Calculated properties

amorphous SiO2 with 4.1 OH per nm², reaction O-Si(OEt)3* + H2O → O-Si(OH)(OEt)2* + EtOH (co-reactant's ligand exchange; following O-H* + Si(OEt)4 → O-Si(OEt)3* + EtOH; the grafted Si is bonded to one O of the surface), 1.45 nm² cell by transition-state theory on RPBE//r²SCAN+rVV10 (remark: r2SCAN+rVV10 missed its lab check on barriers; a higher saddle may lie on the way; a lower path may exist; one patch of a glass that a learned potential made) => log10 of the rate of crossing the barrier in s⁻¹ (from the gas at 1 Torr, per free site, 100 °C) -13.5, log10 of the rate of crossing the barrier in s⁻¹ (from the gas at 1 Torr, per free site, 200 °C) -10.4, log10 of the rate of crossing the barrier in s⁻¹ (from the gas at 1 Torr, per free site, 300 °C) -8.4, log10 of the rate of crossing the barrier in s⁻¹ (from the gas at 1 Torr, per free site, 400 °C) -7.0
Si(111) surface with its remaining dangling bonds terminated by H, reaction SiHCl3(g) → SiCl3* + H* (dissociative adsorption) at two neighbouring top atoms (bare Si and bare Si), 1.15 nm² slab cell by transition-state theory on rev-vdW-DF2//r²SCAN+rVV10 (remark: r2SCAN+rVV10 missed its lab check on barriers) => log10 of the rate of crossing the barrier in s⁻¹ (from the gas at 1 Torr, per free site, 400 °C) 4.2, log10 of the rate of crossing the barrier in s⁻¹ (from the gas at 1 Torr, per free site, 600 °C) 3.7, log10 of the rate of crossing the barrier in s⁻¹ (from the gas at 1 Torr, per free site, 800 °C) 3.5, log10 of the rate of crossing the barrier in s⁻¹ (from the gas at 1 Torr, per free site, 1000 °C) 3.3